{"formula": "Si at the coincidence interface of Ru(0001) with Al-terminated α-Al2O3(0001)", "case": "lowest-energy site, one solute atom per 0.76 nm², 3:1 surface unit cell match, twist angle 30°, Al2O3 strain -1.6% and -1.6%", "xc": "r²SCAN", "remark": "an idealized interface, with no sites tried inside the Al2O3", "shortest Si-Ru distance from the solute [Å]": 2.48, "shortest Si-O distance from the solute [Å]": 2.66, "shortest Si-Al distance from the solute [Å]": 2.67, "Bader charge of the Si solute [e]": 0.33, "Voronoi volume of the Si solute [Å³]": 13.4}
{"formula": "gas-phase EI fragmentation pathway AsH(NH2) + e⁻ → As(NH2) + H⁺ + 2e⁻", "xc": "CCSD(T)//ωB97X-D3(BJ)", "remark": "not checked against measurements; a ground state's spin is unsure", "thermochemical threshold energy at 0 K [eV]": 16.48}
{"formula": "β-Si3N4", "sg": "P63/m", "case": "Si on N's site next to a vacancy of N, charge -2, on the N site with 3 Si at 1.73 to 1.74 Å", "xc": "r²SCAN", "Bader charge of Si (one atom 0.7 Å from the defect's centre) [e]": 0.90, "Bader charge of Si (one atom 1.5 Å from the defect's centre) [e]": 1.04, "Bader charge of Si (one atom 2.2 Å from the defect's centre) [e]": 1.80, "Bader charge of Si (one atom 2.3 Å from the defect's centre) [e]": 1.86, "Bader charge of Si (one atom 2.7 Å from the defect's centre) [e]": 1.78, "Bader charge of N (one atom 2.7 Å from the defect's centre) [e]": -2.31}
{"formula": "rubidium–tantalum neutral-atom pair in isolation", "case": "lowest state found, referenced to the free atoms", "xc": "scalar-relativistic ωB97M-V", "remark": "not checked against measurements", "interaction energy (0.35 Å apart) [eV]": 9177.4, "interaction energy (0.4 Å apart) [eV]": 6283.0, "interaction energy (0.45 Å apart) [eV]": 4434.4, "interaction energy (0.5 Å apart) [eV]": 3172.7, "interaction energy (0.6 Å apart) [eV]": 1660.3, "interaction energy (0.7 Å apart) [eV]": 936.9}
{"formula": "polar orthorhombic (Pca21) Hf0.5Zr0.5O2 with Al on 12.5% of the cation sites and F on 6.25% of the anion sites", "case": "stress-free, one quasi-random Hf14Zr14Al4O60F4 cell, uniform polarization reversal through the tetragonal structure", "xc": "r2SCAN+rVV10", "remark": "a more distorted form of the stress-free polar phase is lower; the tetragonal structure is distorted", "mean travel of the anions relative to the cations [Å]": 0.403, "effective charge of an anion over its travel [e]": -1.87}
{"formula": "CCHCH2CCCHCHC* → CCHCHCCCH2CC* + H* on Ir(211)", "xc": "rev-vdW-DF2", "C-H distance in the transition state (breaking bond) [Å]": 1.46, "magnitude of the transition state's imaginary frequency (rigid slab) [cm-1]": 773, "net Bader charge on the adsorbate in the transition state [e]": -0.85, "zero-point correction to the forward barrier [eV]": -0.15}
{"formula": "HI adsorbed on Si-terminated IrSi(011) (axes b < a < c)", "xc": "detailed balance with unit sticking on optB88-vdW//rev-vdW-DF2", "remark": "the same calculation in rev-vdW-DF2 missed its lab check on binding energies; some starts fell apart, so it may be short-lived", "log10 of the desorption rate constant in s⁻¹ (200 °C)": 10.5, "log10 of the desorption rate constant in s⁻¹ (300 °C)": 11.1, "log10 of the desorption rate constant in s⁻¹ (400 °C)": 11.6}
{"formula": "InGaZnO4", "sg": "P2/m", "case": "complex of lithium substituting for zinc and the hydrogen interstitial, chemically ordered cations, lowest-energy relaxed structure in each charge state", "xc": "HSEsol", "remark": "not checked against measurements", "lowest principal value of the elastic dipole (positive if it expands the crystal) (charge 0) [eV]": -4.2, "middle principal value of the elastic dipole (positive if it expands the crystal) (charge 0) [eV]": -0.9, "highest principal value of the elastic dipole (positive if it expands the crystal) (charge 0) [eV]": 3.1}